{"formula": "clean Cu(111) vs. amorphous HfO2 with 6.7 OH/nm²", "case": "initial uptake of tetrakis(tert-butoxo)hafnium after the inhibitor bis(dimethylamino)dimethylsilane (100 Pa; a layer with a one-molecule gap in each cell wherever it stays), under 10 Pa of precursor", "xc": "transition-state theory on r2SCAN+rVV10 (no better than guessing on published processes)", "remark": "this method missed its lab check on sticking probabilities; first steps on ideal surfaces, not a film's selectivity; one patch of a glass that a learned potential made; this approach missed its lab check on selectivity; uptake on HfO2 is rough", "log10 of the Cu(111)/HfO2 uptake rate ratio at 150 °C": 0.0, "log10 of the Cu(111)/HfO2 uptake rate ratio at 250 °C": 0.2}